Formula, Space group, System, Method, Remark, Work function [eV]
lutetium nickel borocarbide (LuNi2B2C), I4/mmm, "(100) surface, 5.2 Å film", PBE, -, 4.22
inverse Heusler Mn2CoSi, F-43m, "(110) surface, 6.0 Å film", PBE, doubtful, 4.64
ordered Zr0.4Ti0.6N(001) surface, C2/m, 4.9 Å film, PBE, -, 2.18
TiRuNiAl(110) surface, P4mm, 4.3 Å film, LDA, -, 4.50
ZrSnTe4, -, nanosheet, PBE, -, 5.23
NbSSe, -, "nanosheet, under +1% of biaxial strain in its plane", optB88-vdW, doubtful, 5.92
marcasite iron ditelluride(010) surface, Pnnm, 12.3 Å film, PBE, doubtful, 4.72
ScAuGe(100) surface, P4/nmm, 11.9 Å film, PBEsol, -, 3.75
ordered W0.5Mo0.5N(11-20) surface, P3m1, 4.3 Å film, PBE, -, 3.36
tantalum ditelluride (TaTe2), -, nanosheet, HSE06, doubtful: this k-mesh is coarse for a metal, 4.90
MnBi2S2Te2, R3m, "nanosheet, 2 layers", LDA, doubtful, 4.45
hexagonal iron germanide(10-10) surface, -, 15.6 Å film, PBEsol, -, 4.59